DFT results

Experiment gives unstrained ZnTe (F-43m) a band gap of 2.3 eV (bulk). DFT-HSE06 gives ZnTe in F-43m (+1.6% uniaxial strain along [111], other dimensions held) a calculated direct band gap of 2.124 eV.
DFT-r2SCAN predicts that Si2N2O in Cmc21 (-1% uniaxial strain along [001]) has a strain-induced change in total energy of 1.360 meV/atom and a uniaxial stress σ (positive in tension) of -3.312 GPa.
SevenNet-l3i5 (machine-learned potential) gives TaTi2Mo3Al2 in C2 a lowest optical phonon frequency at Γ (imaginary shown as negative) of 100.9 cm^-1.
r²SCAN+D3(BJ) gives Mg$_2$YNbO$_6$ in R3, no. 146 (remark: doubtful) an orientationally averaged effective hole mass (harmonic average) of 3.925 m0.